First-principles data

## Al3Sc (Pm-3m), Cu solute atom at an Sc lattice site, coherent TB on (111),, twinned by reflection
PBEsol on rescaled r2SCAN geometries (VASP) results
remark: not checked against measurements; the reference site may not be converged
segregation energy at the site closest to the fault plane (negative = bound): -0.135 eV
segregation energy at the lowest-energy site near the fault (negative = bound): -0.213 eV

## ZrN (Fm-3m), Ni replacing Zr at the metal-centered coherent twin boundary (cations on the twin plane), (111),
DFT (r2SCAN) results
remark: not checked against measurements; the reference site may not be converged; a lower structure may be missing
segregation energy at the site closest to the fault plane (negative = bound): 0.590 eV
segregation energy at the lowest-energy site near the fault (negative = bound): 0.180 eV
change in fault energy per 1% of sites, estimated for a dilute random solid solution: 16.2 mJ/m²